Computed values

ReLiO3 (R3c, no. 161), (11-20)-oriented surface, film thickness 5.1 Å / r2SCAN / work function φ: 3.9 eV
Ga3CoZr2, slab model of the (10-10) surface, film thickness ~9 Å, plane indexed on the ordered lattice / BEEF-vdW / work function φ: 3.9 eV